DFT results

Q: What does r²SCAN give for Zn7Sr3Ba2 [No. 189]?
A: The width of the hyperbolic range of photon energy is 0.00 eV, the chroma C* is 16, the lightness L* is 86, the redness a* is 0.00, the yellowness b* is 16 and the least plasma energy over polarisations is 1.50 eV.

Task: estimate the r²SCAN result for BaMgSn [P4/nmm].
Answer: width of the hyperbolic range of photon energy 0.00 eV, chroma C* 5, lightness L* 77, redness a* 0.00, yellowness b* 5 and share of sunlight that a flat surface absorbs 55 %

Task: estimate the r²SCAN result for L12 Rh3Hf.
Answer: width of the hyperbolic range of photon energy 0.00 eV, chroma C* 20, lightness L* 77, redness a* 20, yellowness b* 0.00 and least plasma energy over polarisations 6.14 eV

Task: estimate the r2SCAN+rVV10 result for Co2ThSi2 [No. 139].
Answer: width of the hyperbolic range of photon energy 0.00 eV, chroma C* 2, lightness L* 70, redness a* -1, yellowness b* -1 and least plasma energy over polarisations 3.82 eV

Q: What does r2SCAN+rVV10 give for Ca2NaAs3 [No. 63]?
A: The width of the hyperbolic range of photon energy is 2.82 eV, the chroma C* is 2, the lightness L* is 70, the redness a* is 2, the yellowness b* is 0.00 and the least plasma energy over polarisations is 1.07 eV.

Q: What does r²SCAN give for ZnPt2Zr [No. 225]?
A: The width of the hyperbolic range of photon energy is 0.00 eV, the chroma C* is 16, the lightness L* is 67, the redness a* is 16, the yellowness b* is 3 and the least plasma energy over polarisations is 6.20 eV.

Q: What does r2SCAN+rVV10 give for NaAuTe [P63/mmc]?
A: The width of the hyperbolic range of photon energy is 0.00 eV, the chroma C* is 5, the lightness L* is 60, the redness a* is 1, the yellowness b* is -5 and the share of sunlight that a flat surface absorbs is 70 %.

Task: estimate the r²SCAN result for Pd4Ca2P3 [No. 119].
Answer: width of the hyperbolic range of photon energy 0.00 eV, chroma C* 7, lightness L* 72, redness a* 2, yellowness b* 6 and least plasma energy over polarisations 2.16 eV

Task: estimate the r²SCAN result for In2HgMg2Li [No. 51].
Answer: width of the hyperbolic range of photon energy 0.00 eV, chroma C* 1, lightness L* 92, redness a* 1, yellowness b* 1 and least plasma energy over polarisations 6.12 eV

Task: estimate the r²SCAN result for HgPtPd4Se [No. 123].
Answer: width of the hyperbolic range of photon energy 0.00 eV, chroma C* 3, lightness L* 81, redness a* 1, yellowness b* 3 and least plasma energy over polarisations 3.24 eV

Q: What does r²SCAN give for Mg2AlSi3 [P4/mmm]?
A: The width of the hyperbolic range of photon energy is 0.26 eV, the chroma C* is 7, the lightness L* is 85, the redness a* is 4, the yellowness b* is -6 and the least plasma energy over polarisations is 6.64 eV.

Q: What does r²SCAN give for NiLi2Si [No. 166]?
A: The width of the hyperbolic range of photon energy is 0.00 eV, the chroma C* is 15, the lightness L* is 74, the redness a* is 1, the yellowness b* is 15 and the least plasma energy over polarisations is 4.24 eV.

Q: What does r²SCAN give for antiperovskite GaNi3C?
A: The width of the hyperbolic range of photon energy is 0.00 eV, the chroma C* is 11, the lightness L* is 68, the redness a* is 0.00, the yellowness b* is 11 and the least plasma energy over polarisations is 4.06 eV.

Task: estimate the r²SCAN result for LiTiPd2 [Fm-3m].
Answer: width of the hyperbolic range of photon energy 0.00 eV, chroma C* 4, lightness L* 78, redness a* -4, yellowness b* 0.00 and least plasma energy over polarisations 5.57 eV

Q: What does r²SCAN give for Zn2Cd5Mg [No. 38]?
A: The width of the hyperbolic range of photon energy is 0.00 eV, the chroma C* is 1, the lightness L* is 95, the redness a* is 0.00, the yellowness b* is -1 and the least plasma energy over polarisations is 6.42 eV.

Q: What does r²SCAN give for RhPdSi [P-62m]?
A: The width of the hyperbolic range of photon energy is 0.00 eV, the chroma C* is 2, the lightness L* is 75, the redness a* is 2, the yellowness b* is 1 and the least plasma energy over polarisations is 4.12 eV.

Q: What does r2SCAN+rVV10 give for SnHgK [No. 194]?
A: The width of the hyperbolic range of photon energy is 1.28 eV, the chroma C* is 3, the lightness L* is 73, the redness a* is -3, the yellowness b* is 1 and the least plasma energy over polarisations is 2.86 eV.

Q: What does r²SCAN give for NbInTe2 [No. 187]?
A: The width of the hyperbolic range of photon energy is 0.10 eV, the chroma C* is 5, the lightness L* is 69, the redness a* is 5, the yellowness b* is 1 and the least plasma energy over polarisations is 2.32 eV.

Q: What does r²SCAN give for PtScP [No. 62]?
A: The width of the hyperbolic range of photon energy is 0.00 eV, the chroma C* is 2, the lightness L* is 76, the redness a* is -2, the yellowness b* is 1 and the share of sunlight that a flat surface absorbs is 52 %.

Q: What does r²SCAN give for Ti5Ga2C3 [R-3m]?
A: The width of the hyperbolic range of photon energy is 0.00 eV, the chroma C* is 3, the lightness L* is 76, the redness a* is 3, the yellowness b* is 2 and the least plasma energy over polarisations is 1.47 eV.

Task: estimate the r²SCAN result for Sc3CSb [No. 221].
Answer: width of the hyperbolic range of photon energy 0.00 eV, chroma C* 5, lightness L* 65, redness a* 1, yellowness b* 5 and least plasma energy over polarisations 4.10 eV

Q: What does r²SCAN give for Mg2AuGa3 [R-3m]?
A: The width of the hyperbolic range of photon energy is 0.00 eV, the chroma C* is 0.00, the lightness L* is 91, the redness a* is 0.00, the yellowness b* is 0.00 and the least plasma energy over polarisations is 7.80 eV.

Task: estimate the r²SCAN result for LiIn3 [P63/mmc].
Answer: width of the hyperbolic range of photon energy 0.00 eV, chroma C* 1, lightness L* 94, redness a* 1, yellowness b* 1 and least plasma energy over polarisations 7.59 eV

Q: What does r²SCAN give for YCuSi2 [Cmcm]?
A: The width of the hyperbolic range of photon energy is 0.00 eV, the chroma C* is 4, the lightness L* is 80, the redness a* is -2, the yellowness b* is 4 and the least plasma energy over polarisations is 2.42 eV.